DFT results

Formula & Symmetry & Functional & dE_g/dT due to thermal expansion at 300 K [meV/K] & Zero-point lattice expansion (ZPLE) contribution to the band gap ZPR [meV] & Band gap shift at 300 K due to zero-point and thermal lattice expansion [meV] \\
\hline
orthorhombic ordered CdTe$_{0.75}$S$_{0.25}$ & #25 & r2SCAN meta-GGA & 0.02 & -4 & 4 \\